| Compound | Space group | Method | Remark | Polycrystalline transverse sound velocity [km/s] | θD from elastic constants [K] |
|---|---|---|---|---|---|
| SrCaLa2Pt8 | C2/m, #12 | SevenNet-0 (machine-learned potential) | doubtful: it relaxed to a cell whose proportions differ from the given one's by over 8% | 1.273 | 150.6 |
| W2CuRuIr2Rh2 | C222, #21 | MACE-MPA-0 (machine-learned potential) | - | 3.124 | 426.6 |
| YRhPtPd | Pmmm, #47 | HSE06 | - | 2.355 | 306.7 |
| Y2Hf3TiIr4 | C222 | PET-OMat-S (machine-learned potential) | - | 1.612 | 196.0 |
| In4SbPBi2 | I-4, #82 | LDA | - | 1.805 | 188.2 |
| LuRhPtAu | Pmmm, #47 | HSE06 | - | 2.151 | 278.9 |
| BGaAlP3 | P3m1, #156 | PBEsol | - | 4.314 | 551.4 |
| LiCuInGaTe4 | I-4, #82 | PBEsol | - | 1.735 | 187.7 |
| Zr4CO3 | Pm-3m, #221 | HSE06 | - | 3.863 | 560.6 |
| Ca2Au2AsP | C2/m, #12 | PBEsol | - | 2.213 | 266.1 |
| K2Sn2TeSe5 | P1, #1 | PBEsol | doubtful: it relaxed to a cell whose proportions differ from the given one's by over 8% | 1.162 | 121.2 |
| MgHgO2 | C2/c, #15 | PBEsol | - | 2.213 | 313.8 |